Simulation summary

compound  case  functional  remark  result
amorphous Si3N4 functionalized with NH2 (4.3/nm²) and NH (4.3/nm²)  etch step (*N)3SiF + HF(g) → (*N)2SiF2 + *NH (HF breaking the Si-N back bond), attack on the 1.75 Å bond of the Si with pre-reaction bonds to F (1.61 Å) and N (1.74, 1.74, 1.75 Å), in a cell of 1.16 nm²  transition-state theory on rev-vdW-DF2//r2SCAN+rVV10  r2SCAN+rVV10 missed its lab check on barriers; its edge-sharing tetrahedra may be unusually reactive; one patch of a glass that a learned potential made; one site of one small amorphous model; the surface is metastable, as it has a lower form  log10 of the rate of passage through the TS in s⁻¹ per free site from the gas-phase reactant at 1 Torr and 250 °C -8.4; log10 of the rate of passage through the TS in s⁻¹ per free site from the gas-phase reactant at 1 Torr and 600 °C -4.1; common logarithm of the rate coefficient in s⁻¹ for crossing the barrier from the adsorbed state at 25 °C -16.7; common logarithm of the rate coefficient in s⁻¹ for crossing the barrier from the adsorbed state at 250 °C -4.3; common logarithm of the rate coefficient in s⁻¹ for crossing the barrier from the adsorbed state at 600 °C 2.2
the reaction BOC(CF3)(CHC(CF3)(O))* → hfac* + B* on Ir(111)  hfac: hexafluoroacetylacetonate  optB88-vdW//rev-vdW-DF2  the same calculation in rev-vdW-DF2 missed its lab check; the barrier may be too low, as DFT didn't follow the whole path; a much lower path may exist  forward barrier E_a,fwd, referenced to the adsorbed reactant 1.63 eV
amorphous In-Zn oxide (In:Zn = 1:2)  O atom (bonded to 1 In and 3 Zn at 1.94 to 2.10 Å), defect-free, quenched sample 2  HSE06 on r2SCAN geometries  such values missed their lab check; a learned potential made the glass  C_Q (e²qQ/h) of ¹⁷O 2.19 MHz
amorphous In-Ga mixed oxide with a molar In-to-Ga ratio of 1:5  Ga atom (bonded to 4 O; 3.81 Å from the defect) at interstitial H (charge -1; as a hydroxyl; nearest metals Ga at 2.6 Å, Ga at 2.6 Å, In at 2.8 Å, Ga at 3.1 Å and Ga at 3.1 Å)  HSE06 on r2SCAN geometries  such values missed their lab check; a learned potential made the glass; metals trap two of the electrons, and in HSE06 such forms are almost never as stable as charge +1  C_Q (e²qQ/h) of ⁷¹Ga -20.7 MHz
aqueous-phase deprotonation [Sb(OH)(H2O)4]²⁺ → [Sb(OH)2(H2O)2]⁺ + H⁺ + H2O  -  r2SCAN-D4/SMD//B3LYP-D4 with no outer waters and a literature proton hydration energy  the same calculation in ωB97M-V/SMD missed its lab check; the method's mean absolute error on like measurements is 4.0 log units  acid ionization constant (pK_a) at 25 °C -8.0
m-hafnium oxide  point defect Mg(Hf)  r2SCAN with HSE06 band edges + a polaron self-interaction correction  a charge may not be stable  ZPL of the conduction-band-to-defect transition (initial charge state -1) 4.37 eV; lattice reorganization energy λ (e⁻ capture, initial q = -1) 1.26 eV; mean phonon energy of the q → q − 1 electron-capture transition with q = -1 51 meV; HR factor S, lower limit (e⁻ capture, charge state -1) 24.5; classical ΔE_b for nonradiative electron capture at charge -1 1.93 eV; PL band width W(300 K) for electron capture by the -1 state 0.69 eV
free-standing (101) slab of tetragonal (P42/nmc) Hf0.5Zr0.5O2 with 8 cation layers  pristine surface, alternating planes of hafnium and zirconium, indexed using lattice parameters 3.6, 3.6 and 5.2 Å  r2SCAN+rVV10  this method missed its lab check  Δd_1,2/d_bulk (cation layers counted from the surface, average of both surfaces) -1.8 %; Δd_2,3/d_bulk (cation layers counted from the surface, average of both surfaces) -0.3 %; Δd_3,4/d_bulk (cation layers counted from the surface, average of both surfaces) -0.2 %; Δd_4,5/d_bulk (cation layers counted from the surface, average of both surfaces) -0.2 %
the gas-phase reaction SiCl3(Me-amd) → SiCl2(Me-amd) + Cl  Me-amd: N,N'-dimethylacetamidinato  ωB97M(2)//PBE0-D3(BJ)  -  bond dissociation enthalpy, ΔH_298 454.5 kJ/mol
CCCC on Ni-terminated delta-Ni2Si(100) (axes b < a < c)  -  rev-vdW-DF2  -  Bader charge on the adsorbate (net) -1.27 e; work-function difference between the surface with and without the adsorbate, one adsorbate per 1.05 nm² 0.35 eV; ω_max of the adsorbate (harmonic) 1825 cm-1
non-crystalline InGaZnO4 formed by cooling at 3 kelvin per picosecond  metal with a share of the trapped electrons at an O vacancy (charge 0)  LAK ΔSCF on r2SCAN geometries  not checked against measurements; a learned potential made the glass  mean shift in Ga 2p core-electron binding energy (ΔCEBE) across 19 sites where the atom is gallium, measured from that element's average in the defect-free film -0.42 eV; minimum Ga 2p core-level shift (CLS) across 19 Ga sites, referenced to the mean Ga binding energy in the defect-free film -0.93 eV; highest Ga 2p core-level shift among 19 Ga sites, relative to the mean Ga 2p binding energy of the defect-free film 0.11 eV; 1σ of the Ga 2p CLS (N = 19 sites with Ga as that atom) 0.28 eV
Rh(CH2CHCH2)3* dissociation to Rh(CH2CHCH2)2(CH2CHCH)* + H* at the (111) surface of rhodium  -  harmonic transition-state theory on RPBE//rev-vdW-DF2  it probably has a faster way to split  log₁₀(k_−1/s⁻¹), reverse step, per site with θ = 1 for each reacting adsorbate, T = 300 °C -3.5; log10 of the reactive sticking coefficient at 300 °C -12.3
non-crystalline SiO2 with 4.1 surface OH per nm²  reaction O-H* + Si(nPr)Cl3 → O-Si(nPr)Cl2* + HCl (first ligand exchange), surface supercell of 1.45 nm²  HSE06-D3(BJ)//r2SCAN+rVV10  not checked against measurements; one patch of a glass that a learned potential made  adsorption energy before reaction (negative if bound) -0.95 eV; ΔE_rxn from the separated reactants to the separated products -0.43 eV; ΔE_rxn from the separated reactants to the separated products, at the most favourable site found -0.81 eV; product-complex energy relative to the separated reactants (products adsorbed, not yet desorbed) -0.75 eV; desorption energy of the gas-phase product 0.32 eV
dissociation of adsorbed Ti(CH3)Cl into adsorbed Ti(CH3) and adsorbed Cl on the Si-terminated (021) surface of C49-TiSi2 (indexed with a < c < b)  -  harmonic transition-state theory on r2SCAN+rVV10//rev-vdW-DF2  the same calculation in rev-vdW-DF2 missed its lab check on barriers  log₁₀ of the forward rate constant k_f (s⁻¹) at 200 °C 5.0; log₁₀ of the forward rate constant k_f (s⁻¹) at 300 °C 6.4; log₁₀ of the forward rate constant k_f (s⁻¹) at 400 °C 7.4; log₁₀(k_−1/s⁻¹), reverse step, per site with θ = 1 for each reacting adsorbate, T = 300 °C 9.2
wurtzite GaN doped with 33.3% Lu on the cation sites  zero pressure, one Ga32Lu16N48 SQS, single-domain state  DFT (r2SCAN)  the same calculation in r2SCAN+rVV10 missed its lab check  d33 13.0 pm/V; d31 -5.3 pm/V; d15 -3.7 pm/V; clamped-film piezoelectric coefficient d33,f along c 7.39 pm/V
gas-phase reaction Mn(iPr-amd)2 → Mn(iPr-amd) + iPr-amd  iPr-amd: N,N'-diisopropylacetamidinato  a collision-limit estimate on PBE0-D3(BJ)  not checked against measurements  log10 of the upper limit to the high-pressure-limit rate constant (s⁻¹) at 200 °C -21.9; log10 of the upper limit to the high-pressure-limit rate constant (s⁻¹) at 300 °C -14.4; log10 of the upper limit to the high-pressure-limit rate constant (s⁻¹) at 400 °C -9.2
gaseous AlCl(NMe3)  name: chloro(trimethylamine)aluminium  r2SCAN-D4//ωB97X-D3(BJ)  not checked against measurements  IE_v 7.11 eV; adiabatic ionization potential 6.60 eV